First-principles data

tetragonal Ag2CuMo2 in I4mm, at 12 GPa
functional: r2SCAN+SOC
atomic volume: 14.4 Å^3/atom